[r2SCAN meta-GGA] TlScSe2 (I4/mcm): formation energy = -1.3 eV atom⁻¹
[DFT (PBEsol)] scandium nickel palladium antimonide Sc4NiPd3Sb4 (P-43m, no. 215): formation energy = -1.0 eV atom⁻¹
[SCAN] CSi3 (R3m, no. 160): formation energy = 0.3 eV atom⁻¹
[DFT (PBE)] phi-AgIn2 (I4/mcm): formation energy = 0.0 eV atom⁻¹